Calculated properties

1. amorphous SiO$_2$ with 4.1 OH groups/nm², C atom (in C4H12NSi; bonded to N and 3 C) of the adsorbed product of the step O-H* + SiH2(NHtBu)2 → O-SiH2(NHtBu)* + tBuNH2, coverage 0.69 per nm²: r2SCAN ΔSCF on r2SCAN+rVV10 geometries (remark: not checked against measurements; one small patch, and a learned potential made the glass; the surface is metastable, as it has a lower form; the product may have lower forms) core-level C 1s binding-energy shift (relative to C bonded to N and 3 C in gaseous SiH2(NHtBu)2) 0.20 eV, initial-state part of the C 1s shift (relative to C bonded to N and 3 C in gaseous SiH2(NHtBu)2) 0.76 eV, final-state (screening) part of the C 1s shift (relative to C bonded to N and 3 C in gaseous SiH2(NHtBu)2) -0.56 eV